indium aluminum antimonide (InAl2Sb3) [C2, monoclinic]; PBEsol; theoretical smallest direct gap 0.815 eV
A15-type V3Ge, Pb substitutional on vanadium, 1 of 24 replaced; r²SCAN+SOC; density of states within about 0.4 eV of the Fermi level 0.853 states/eV per atom
Ni-Au-Zn compound NiAu2Zn3 [P4/mmm, tetragonal], (101)-oriented surface, 8.6 Å thick; LDA; work function 4.7 eV
magnesium indium chromium sulfide (Mg2InCr3S8) [R-3m, rhombohedral], P substitutional on S (next to 3 Cr and 1 Mg), 1 of 16 replaced; PBEsol (remark: not the ground state); theoretical widest gap near the Fermi level 0.269 eV; theoretical gap between filled and empty levels 0.000 eV